a-HfO$_{2}$/a-SiO$_{2}$ between TiN(001) electrodes with 1.7 extra O atoms per nm², O atom (bonded to 1 Al at 1.86 Å and 2 Hf at 2.07 to 2.09 Å; bonded to the added Al; 1.9 Å into the amorphous HfO2 from the electrode's outer plane) at Al on Ti's site (in the electrode's outer plane against the amorphous HfO2) in a stack by PBEsol ΔSCF on r²SCAN geometries (remark: atoms' shifts narrowly missed their lab check; one small model of the interface; the shift's zero is unsure by a few tenths of an eV) => shift in the oxygen 1s core-electron binding energy from its mean between 3 and 5.5 Å from the metal in defect-free amorphous HfO$_{2}$ -0.56 eV, initial-state term of ΔE$_{B}$(O 1s) relative to the mean E$_{B}$ at 3–5.5 Å from the metal in defect-free amorphous HfO$_{2}$ -0.56 eV, screening part of the O 1s XPS chemical shift, measured from the mean line position 3–5.5 Å away from the metal in amorphous HfO$_{2}$ with the defect absent 0.00 eV
baddeleyite-type hafnium oxide, Se atom occupying an O lattice site (Se$_{\mathrm{O}}$), O site with Hf coordination number 3 and average bond distance 2.08 Å, supercell moment 1 μB for charge +3, 0 μB for charge +2 by HSE (remark: it has rearranged away from the named sites; one charge is never the lowest (negative U); such values missed their lab check) => 0 K emission peak width (FWHM) for capture of a CBM electron by the +3 charge state 0.47 eV
adsorbed HF on Mo(110) by optB88-vdW//rev-vdW-DF2 (remark: the same calculation in rev-vdW-DF2 missed its lab check on binding energies) => free energy of adsorption with harmonic vibrational contributions at 200 °C and 10 Pa 0.61 eV, free energy of adsorption with harmonic vibrational contributions at 300 °C and 10 Pa 0.81 eV, free energy of adsorption with harmonic vibrational contributions at 400 °C and 10 Pa 1.00 eV
SiH2(NMe2)2 adsorbed on amorphous Al2O3 with 7.2 OH per nm², coverage 0.90 per nm², intact by r²SCAN+rVV10 (remark: one small patch, and a learned potential made the glass; the surface is metastable, as it has a lower form) => deformation energy of the substrate 0.70 eV, deformation energy of the adsorbate 0.32 eV, interaction energy of adsorbate and substrate frozen in their adsorbed geometries -2.39 eV, adsorption energy contribution from nonlocal vdW correlation -0.49 eV
Si(110), with one H on each top Si atom, C atom (in C5H9O2; bonded to 2 C and O) of reacted acetylacetone (enol) (turned into C5H9O2 (with H from the slab, on Si)), coverage 0.80 per nm² by r²SCAN+rVV10 (remark: other products may be lower) => shortest C–C bond 1.34 Å, length of the longest carbon–carbon bond 1.49 Å, r(C-O) 1.36 Å, height above the topmost non-hydrogen atom of the adsorbate-free surface 3.5 Å
amorphous In-Ga mixed oxide with a molar In-to-Ga ratio of 2:1, O atom (bonded to 2 In and 1 Ga at 1.86 to 2.13 Å) (the lower in coupling of 2 such), quenched, defect-free, sample ID 1 by r²SCAN with semicore states (remark: such values missed their lab check; a learned potential made the glass) => ¹⁷O quadrupolar coupling constant C_Q 4.58 MHz
CHC(ads) on Ir(211), 1.09 nm² surface supercell by rev-vdW-DF2 => work function for an areal density of 8.2 adsorbates per nm² 3.76 eV, q$_{Bader}$ per adsorbate (average, 8.2 nm⁻²) -0.48 e, work function for an areal density of 9.1 adsorbates per nm² 3.76 eV, q$_{Bader}$ per adsorbate (average, 9.1 nm⁻²) -0.43 e
β-Si$_{3}$N$_{4}$(0001) at surface densities of 6.0 Cl nm⁻² and 6.0 NH nm⁻², etch step (*N)2(*NH)SiCl + HF(g) + NH3(g) → (*N)2(*NH)SiF + HCl(g) + NH3(g) (HF replacing Cl, with NH3 as the proton's relay), 1.50 nm² supercell by r²SCAN+rVV10 (remark: not checked against measurements) => coadsorption energy E$_{coads}$ of both reactant molecules (negative = bound) -1.05 eV, E(separated products) − E(separated reactants) -0.63 eV
Be-Sn co-doped wurtzite GaN with 16.7% Be and 16.7% Sn on the cation sites, zero pressure, one Ga$_{32}$Be$_{8}$Sn$_{8}$N$_{48}$ SQS by HSE (remark: not checked against measurements) => piezoelectrically stiffened longitudinal sound velocity along the c axis 7.78 km/s
*CH$_{3}$NCH$_{2}$O → *CH$_{3}$NCH$_{2}$ + *O over Cu(111) by harmonic transition-state theory on optB88-vdW//rev-vdW-DF2 (remark: the same calculation in rev-vdW-DF2 missed its lab check on barriers) => log10 k$_{fwd}$ (s⁻¹) at 200 °C 7.5, log10 k$_{fwd}$ (s⁻¹) at 300 °C 8.6, log10 k$_{fwd}$ (s⁻¹) at 400 °C 9.3, log10 of the reverse reaction rate per site in s⁻¹ at unit coverages and 300 °C 8.5
wurtzite Al0.75Sc0.25N with Zn on 4.17% of the cation sites and O on 4.17% of the anion sites, stress-free, one quasi-random Al34Sc12Zn2N46O2 cell by r²SCAN+rVV10 => piezoelectrically stiffened longitudinal sound velocity along the c axis 9.20 km/s
HN(CH$_{3}$)$_{2}$ adsorbed on the Al/Ir termination of IrAl(110) by RPBE//rev-vdW-DF2 (remark: the same calculation in rev-vdW-DF2 missed its lab check on binding energies) => free energy of adsorption with harmonic vibrational contributions at 200 °C and 10 Pa 0.83 eV, free energy of adsorption with harmonic vibrational contributions at 300 °C and 10 Pa 1.08 eV, free energy of adsorption with harmonic vibrational contributions at 400 °C and 10 Pa 1.33 eV
reduced-density amorphous InGaZnO$_{4}$ (ρ = 5.53 g cm⁻³), In atom (neighbours O at 2.03, 2.07, 2.17, 2.18 and 2.23 Å; nearest metal Ga at 2.94 Å; 2.26 Å from the defect) at an O vacancy (charge +1; the missing O was bonded to 3 In and 1 Ga; nearest metals Ga at 1.8 Å, In at 2.3 Å, In at 2.5 Å, In at 2.7 Å and Ga at 3.3 Å) by r²SCAN (remark: a learned potential made the glass; this form is never the stable one in HSE06) => s contribution to the local spin moment in the PAW sphere 0.000 electrons, l = 1 projected spin population in the atom's PAW augmentation sphere 0.002 electrons, d-projected spin population within the atomic PAW sphere 0.004 electrons
(benzene)(1,3-cyclohexadiene)ruthenium adsorbed on diamond(100)-(2×1), with one H on each dimer atom, non-dissociative adsorption, θ = 0.99 nm⁻² by rev-vdW-DF2//r²SCAN+rVV10 (remark: not checked against measurements) => adsorbate binding energy E$_{b}$ (more negative = stronger binding) -0.48 eV
the reaction Ta((CH3)3CN)* → Ta(CH3C(CH2)(CH3)N)* + H* on Si-terminated TaSi2(10-12) by RPBE//rev-vdW-DF2 (remark: the barrier may be too low, as DFT didn't follow the whole path) => E$_{TS}$ − E$_{IS}$, with the adsorbed reactant as initial state 1.00 eV
[Cu(C$_{3}$H$_{6}$NO$_{2}$)(H$_{2}$O)$_{3}$]+ in aqueous media, square pyramidal, doublet, ligand bound by 1 amine N and 1 carboxyl O; ligand, in any protonation state: L-alaninate by B3LYP-D4/C-PCM with 12 explicit outer waters => avg. d(Cu–O_carboxyl) 1.989 Å, Cu–N(ligand amine) distance (mean) 1.997 Å, mean copper–oxygen distance for inner-sphere water ligands 2.142 Å, number of hydrogen bonds donated to outer-sphere water molecules 7, n$_{HB}$ accepted from outer-shell waters 2
the reaction Ru(Me-amd)* → Ru(CH3NC(CH3)NCH2)* + H* on Ru(10-11), Me-amd: N,N'-dimethylacetamidinate by RPBE//rev-vdW-DF2 (remark: this method puts whole depositions too far uphill) => reaction energy for separately adsorbed reactants and products -0.64 eV
amorphous In-Ga mixed oxide with a molar In-to-Ga ratio of 3:1, In atom (with a share of the trapped electrons; neighbours O at 2.20, 2.22, 2.32 and 2.45 Å; nearest metal In at 3.05 Å; 3.1 Å from the defect) at interstitial H (charge -1; as a hydroxyl; nearest metals In at 2.6 Å, Ga at 2.6 Å, In at 2.8 Å, In at 2.8 Å and In at 3.1 Å) by r²SCAN (remark: not checked against measurements; a learned potential made the glass; it may ionize in a larger cell; metals trap two of the electrons, and in HSE06 such forms are almost never as stable as charge +1; includes a lasting rearrangement of the glass; without the cell's charged background, about 0.2 eV higher per unit of positive charge; with the core hole its sign may differ) => initial-state ΔBE(In 1s) vs. the In mean in the defect-free film 0.22 eV, In 1s binding energy shift in the initial-state approximation, relative to the same atom without the defect -0.18 eV
gas-phase electron-impact dissociative ionization Ni(C$_{2}$H$_{4}$)(CO)$_{2}$ + e⁻ → C$_{2}$H$_{4}$⁺ + Ni(CO)$_{2}$ + 2e⁻ by r²SCAN-D4//ωB97X-D3(BJ) (remark: not checked against measurements) => thermochemical reaction threshold ΔE(0 K) 11.81 eV
Sn$_{2}$Cu$_{2}$Y in P4/nmm, structure optimized with r2SCAN by HSE => ballistic conductance per unit area across the (001) plane 0.355 ×10¹⁵ S/m², ballistic conductance per unit area across the (100) plane 0.499 ×10¹⁵ S/m², ballistic conductance per unit area across the (110) plane 0.477 ×10¹⁵ S/m², ballistic conductance per unit area across the (101) plane 0.495 ×10¹⁵ S/m², ballistic conductance per unit area across the (111) plane 0.474 ×10¹⁵ S/m²
initially bare rutile TiO2(110), after replacing 5.2 O per nm² by 2 Cl each, reaction O(surface) + 2 HCl(g) → 2 Cl(surface) + H2O(g), 1.15 nm² cell by HSE06//r²SCAN+rVV10 (remark: not checked against measurements; a rebuilt layer, which a real surface needn't reach; sensitive to the slab's thickness) => mean reaction energy between zero coverage and this coverage -0.36 eV, mean differential reaction energy over the coverage step from 3.5 per nm² to this coverage 0.07 eV
pair of neutral He and Cu atoms in vacuum, most stable electronic state found within the spin-unrestricted approach by scalar-relativistic r²SCAN => N$_{α}$ − N$_{β}$ at R = 0.05 Å 1, N$_{α}$ − N$_{β}$ at R = 0.07 Å 1, N$_{α}$ − N$_{β}$ at R = 0.1 Å 1, N$_{α}$ − N$_{β}$ at R = 0.125 Å 1, N$_{α}$ − N$_{β}$ at R = 0.15 Å 1, N$_{α}$ − N$_{β}$ at R = 0.2 Å 1
the reaction 2 CoSi(s) + Si2H6(g) → 2 CoSi2(s) + 3 H2(g) by r²SCAN+rVV10//rev-vdW-DF2 (remark: not checked against measurements) => electronic contribution to the reaction energy -0.98 eV, reaction free energy ΔG(T = 200 °C, p$_{i}$ = 1 bar for each gas) -1.97 eV, reaction free energy ΔG(T = 300 °C, p$_{i}$ = 1 bar for each gas) -2.16 eV, reaction free energy ΔG(T = 400 °C, p$_{i}$ = 1 bar for each gas) -2.35 eV
W native oxide, modeled as a-WO$_{3}$ with 4.1 OH/nm², reaction O-H* + MoCl5 → O-MoCl4* + HCl at a full inhibitor layer of bis(dimethylamino)dimethylsilane (bound by SiMe2(NMe2)2 + 2 H* → SiC4H13N* + C2H7N; 2.0 per nm²), less one molecule per cell,, in-plane cell area 1.46 nm², pressure of the gas 10 Pa by transition-state theory on rev-vdW-DF2//r²SCAN+rVV10 (remark: not checked against measurements; a structure isn't fully relaxed; from a constrained structure, not a true saddle; one patch of a glass that a learned potential made; with estimated vibrations) => Arrhenius parameter E$_{a}$ for the rate constant from the adsorbed state at 400 °C 0.39 eV, common logarithm of the forward reaction rate coefficient (per second, from the adsorbed state) at 400 °C 10.3, log10 of the reaction probability per surface collision at 400 °C 0.0
In$_{2}$O$_{3}$ in the Ia-3 structure with 3.12% substitution of In by Ga (9.5×10²⁰ cm⁻³), periodic neutral impurity centers of point group -3, first coordination shell of 6 O, pristine r2SCAN lattice vectors, non-SOC calculation by r²SCAN (remark: the same calculation in HSE06 missed its lab check; another form is close in energy, and other methods may prefer it) => theoretical energy gap change due to doping, between the band edges of host character -0.026 eV
zirconium disilicide (ZrSi$_{2}$) in Cmcm, randomly distributed substitutional Zr on Si sites, Si-site fraction 4%, overall site fraction 2.9/100, no phonons, direction-averaged by LDA + Kubo-Greenwood on PBEsol geometries (remark: not checked against measurements; many defects may have changed form on relaxing) => residual resistivity ρ$_{0}$ 145 uOhm cm, ratio of residual resistivity ρ$_{0}$ to defect content 49 μΩ cm per % of sites
amorphous SiO2 with 4.1 OH per nm², etch step (*O)2SiF2 + HF(g) + H2O(g) → (*O)SiF3 + *OH + H2O(g) (HF breaking the Si-O back bond, with H2O as the proton's relay; once the site has reacted with 1 HF), at a site where one Si atom starts bonded to F at 1.57, F at 1.58, O at 1.59, O at 1.61 Å, 1.45 nm² cell by ωB97M-V//r²SCAN+rVV10 with a CCSD(T) cluster correction (remark: r2SCAN+rVV10 missed its lab check on barriers; one patch of a glass that a learned potential made; one site of one small amorphous model; the surface is metastable, as it has a lower form) => ΔE‡ relative to the adsorbed state 0.68 eV, energy of the TS referenced to the separated reactants -0.60 eV, activation energy of the reverse reaction, measured from the adsorbed products 0.46 eV, overall activation barrier including product desorption (maximum energy increase from any state to a subsequent one) 0.73 eV
MoO(OH)Cl$_{2}$(ad) → Mo(OH)Cl$_{2}$(ad) + O(ad) on β-Mo$_{2}$N(001) (Mo/N-terminated) by harmonic transition-state theory on rev-vdW-DF2 (remark: this method missed its lab check on barriers; the program warned about an electronic state) => log10 k$_{fwd}$ (s⁻¹) at 200 °C -4.0, log10 k$_{fwd}$ (s⁻¹) at 300 °C -0.9, log10 k$_{fwd}$ (s⁻¹) at 400 °C 1.3, log10 of the reverse reaction rate per site in s⁻¹ at unit coverages and 300 °C 7.5
the reaction CH3CH2CHCH2* → CH3CHCHCH2* + H* on Rh(111) by harmonic transition-state theory on optB88-vdW//rev-vdW-DF2 (remark: the same calculation in rev-vdW-DF2 missed its lab check on barriers) => log10 k$_{fwd}$ (s⁻¹) at 200 °C 10.1, log10 k$_{fwd}$ (s⁻¹) at 300 °C 10.6, log10 k$_{fwd}$ (s⁻¹) at 400 °C 10.9, log10 of the reverse reaction rate per site in s⁻¹ at unit coverages and 300 °C 5.9, log10 of the reactive sticking probability at 300 °C 0.0
the gas-phase dissociative electron attachment e⁻ + ScCl2(OEt) → ScCl(OEt)⁻ + Cl by CCSD(T)//ωB97X-D3(BJ) (remark: not checked against measurements; spin-contaminated) => thermochemical reaction threshold ΔE(0 K) 4.21 eV
gaseous SnClI, name: chloroiodotin by CCSD(T)//ωB97X-D3(BJ) (remark: not checked against measurements; probably a little low, as the bonds to iodine come out too short) => vertical electron affinity (VEA) 1.50 eV, vertical detachment energy of the anion 1.83 eV
gaseous SnH3(iPr)⁻, doublet, anion of: trihydrido(isopropyl)tin by ωB97X-D3(BJ) (remark: the ion is at best metastable) => maximum spin population from Hirshfeld analysis on one lone hydrogen atom attached to the central tin atom 0.22, Hirshfeld spin population on the isopropyl ligand 0.04